DFT results

compound & method & remark & energy barrier for the surface reaction from the adsorbed initial state [eV] \\
\hline
reaction AlCpCl* → AlCl* + (Cp)* on Al-terminated D023-ZrAl3(110) & r2SCAN+rVV10//rev-vdW-DF2 & the same calculation in rev-vdW-DF2 missed its lab check & 0.36 \\